Simulation summary

Crystal & Space group & System & Theory & Distance from actinium to the furthest atom in its first coordination sphere [angstrom] & Volume strain εV [%] \\
\hline
monoclinic AcCuF6 & C2/m, #12 & at 7.5 GPa & DFT-HSE06 & 2.659 & -6.076 \\